Computed values

- amorphous InGaZnO4 of low density (4.75 g/cm³), In atom (bonded to 5 O; 3.66 Å from the defect) at an O vacancy holding one H (charge -1; as H on metal; the missing O was bonded to 2 In and 1 Ga; nearest metals Ga at 1.7 Å, In at 2.6 Å, Ga at 3.2 Å, Zn at 3.3 Å and In at 3.5 Å): HSE06 on r2SCAN geometries (remark: such values missed their lab check, which had only other elements; a learned potential made the glass; it may ionize in a larger cell; metals trap two of the electrons, and in HSE06 such forms are almost never as stable as charge +1) quadrupole coupling constant C_Q of ¹¹⁵In -258 MHz
- amorphous In-Ga-Zn oxide (In:Ga:Zn = 3:1:2), In atom (bonded to 5 O and 1 H; to 5 O without the defect; 1.96 Å from the defect) at interstitial H (charge -1; as H on metal; nearest metals In at 1.8 Å, In at 2.0 Å, In at 2.8 Å, In at 3.0 Å and In at 3.4 Å): r2SCAN (remark: such values missed their lab check, which had only other elements; a learned potential made the glass; usually not the lowest form at this charge; includes a lasting rearrangement of the glass) quadrupole coupling constant C_Q of ¹¹⁵In 258 MHz, quadrupole asymmetry parameter η 0.77
- amorphous indium gallium zinc oxide with an atomic ratio of In:Ga:Zn = 2:1:1, In atom (bonded to 6 O at 2.09 to 2.40 Å), defect-free, quenched sample 3: r2SCAN (remark: such values missed their lab check, which had only other elements; a learned potential made the glass) quadrupole coupling constant C_Q of ¹¹⁵In 245 MHz, quadrupole asymmetry parameter η 0.33
- amorphous indium gallium zinc oxide with an atomic ratio of In:Ga:Zn = 2:2:1, In atom (bonded to 5 O at 2.09 to 2.27 Å) (the lower in coupling of 2 such), defect-free, quenched sample 7: r2SCAN (remark: such values missed their lab check, which had only other elements; a learned potential made the glass) quadrupole coupling constant C_Q of ¹¹⁵In -151 MHz, quadrupole asymmetry parameter η 0.84
- amorphous In-Ga-Zn oxide (In:Ga:Zn = 4:2:3), In atom (bonded to 6 O; 2.85 Å from the defect) at interstitial H (charge +1; as a hydroxyl; nearest metals Zn at 2.3 Å, Zn at 2.4 Å, In at 2.7 Å, In at 2.8 Å and Ga at 2.9 Å): HSE06 on r2SCAN geometries (remark: such values missed their lab check, which had only other elements; a learned potential made the glass; the structure isn't a minimum in HSE06; includes a lasting rearrangement of the glass) quadrupole coupling constant C_Q of ¹¹⁵In 220 MHz
- a-In-Ga-O (cation ratio In:Ga = 3:1), In atom (bonded to 6 O; 2.87 Å from the defect) at interstitial H (charge -1; as a hydroxyl; nearest metals In at 2.6 Å, Ga at 2.8 Å, Ga at 2.8 Å, In at 2.9 Å and Ga at 3.0 Å): LAK on r2SCAN geometries (remark: such values missed their lab check, which had only other elements; a learned potential made the glass; it may ionize in a larger cell; metals trap two of the electrons, and in HSE06 such forms are almost never as stable as charge +1) quadrupole coupling constant C_Q of ¹¹⁵In 128 MHz
- amorphous indium gallium zinc oxide with an atomic ratio of In:Ga:Zn = 3:1:1, In atom (bonded to 4 O at 2.02 to 2.11 Å), defect-free, quenched sample 3: LAK on r2SCAN geometries (remark: such values missed their lab check, which had only other elements; a learned potential made the glass) quadrupole coupling constant C_Q of ¹¹⁵In 218 MHz
- amorphous indium gallium zinc oxide with an atomic ratio of In:Ga:Zn = 10:1:1, In atom (bonded to 5 O; 3.94 Å from the defect) at an O vacancy holding one H (charge -1; as H on metal; the missing O was bonded to 3 In; nearest metals Ga at 1.6 Å, In at 2.1 Å, In at 2.1 Å, In at 2.2 Å and In at 3.9 Å): LAK on r2SCAN geometries (remark: such values missed their lab check, which had only other elements; a learned potential made the glass; it may ionize in a larger cell; metals trap two of the electrons, and in HSE06 such forms are almost never as stable as charge +1) quadrupole coupling constant C_Q of ¹¹⁵In -152 MHz
- a-In-Zn-O (cation ratio In:Zn = 2:1), In atom (bonded to 5 O; 3.21 Å from the defect) at interstitial H (charge +1; as a hydroxyl; nearest metals Zn at 2.7 Å, In at 2.7 Å, In at 2.9 Å, Zn at 3.0 Å and In at 3.2 Å): LAK on r2SCAN geometries (remark: such values missed their lab check, which had only other elements; a learned potential made the glass) quadrupole coupling constant C_Q of ¹¹⁵In 208 MHz
- amorphous In-Ga-Zn oxide (In:Ga:Zn = 4:1:1), In atom (bonded to 6 O at 2.10 to 2.33 Å), defect-free, quenched sample 1: r2SCAN with semicore states (remark: such values missed their lab check, which had only other elements; a learned potential made the glass; the sign means little, as η is near 1) quadrupole coupling constant C_Q of ¹¹⁵In 179 MHz
- amorphous In-Ga-Zn oxide (In:Ga:Zn = 2:1:3), In atom (bonded to 5 O; 2.66 Å from the defect) at interstitial H (charge -1; as a hydroxyl; nearest metals Zn at 2.5 Å, Zn at 2.5 Å, Zn at 2.6 Å, In at 2.7 Å and In at 2.7 Å): HSE06 on r2SCAN geometries (remark: such values missed their lab check, which had only other elements; a learned potential made the glass; metals trap two of the electrons, and in HSE06 such forms are almost never as stable as charge +1; includes a lasting rearrangement of the glass) quadrupole coupling constant C_Q of ¹¹⁵In -330 MHz
- amorphous indium gallium zinc oxide with an atomic ratio of In:Ga:Zn = 1:4:1, In atom (bonded to 5 O; 3.87 Å from the defect) at an O vacancy (charge 0; the missing O was bonded to 3 Ga; nearest metals Ga at 1.5 Å, Ga at 1.7 Å, Ga at 2.3 Å, Ga at 3.1 Å and Zn at 3.1 Å): HSE06 on r2SCAN geometries (remark: such values missed their lab check, which had only other elements; a learned potential made the glass) quadrupole coupling constant C_Q of ¹¹⁵In -102 MHz
- amorphous-phase In2O3, In atom (bonded to 6 O at 2.12 to 2.26 Å), defect-free, quenched sample 4: LAK on r2SCAN geometries (remark: such values missed their lab check, which had only other elements; a learned potential made the glass) quadrupole coupling constant C_Q of ¹¹⁵In 152 MHz
- a-In-Zn-O (cation ratio In:Zn = 1:3), In atom (bonded to 6 O; to 5 O without the defect; 2.68 Å from the defect) at interstitial H (charge -1; as a hydroxyl; nearest metals Zn at 2.3 Å, Zn at 2.4 Å, In at 2.7 Å, Zn at 2.7 Å and Zn at 2.8 Å): HSE06 on r2SCAN geometries (remark: such values missed their lab check, which had only other elements; a learned potential made the glass; it may ionize in a larger cell; metals trap two of the electrons, and in HSE06 such forms are almost never as stable as charge +1) quadrupole coupling constant C_Q of ¹¹⁵In -107 MHz
- amorphous indium gallium zinc oxide with an atomic ratio of In:Ga:Zn = 1:1:2, In atom (bonded to 5 O; 2.84 Å from the defect) at interstitial H (charge +1; as a hydroxyl; nearest metals Ga at 2.4 Å, Ga at 2.6 Å, In at 2.8 Å, Zn at 3.1 Å and In at 3.3 Å): LAK on r2SCAN geometries (remark: such values missed their lab check, which had only other elements; a learned potential made the glass) quadrupole coupling constant C_Q of ¹¹⁵In 292 MHz
- amorphous indium gallium zinc oxide with an atomic ratio of In:Ga:Zn = 2:1:2, In atom (neighbours O at 2.09, 2.17, 2.18, 2.21, 2.34 and 2.54 Å; nearest metal Zn at 3.07 Å; 3.59 Å from the defect) at an O vacancy (charge +2; the missing O was bonded to 2 In and 2 Zn; nearest metals In at 2.4 Å, Zn at 2.7 Å, In at 2.8 Å, Zn at 3.2 Å and In at 3.6 Å): r2SCAN (remark: such values missed their lab check, which had only other elements; a learned potential made the glass; includes a lasting rearrangement of the glass) quadrupole coupling constant C_Q of ¹¹⁵In 283 MHz, quadrupole asymmetry parameter η 0.71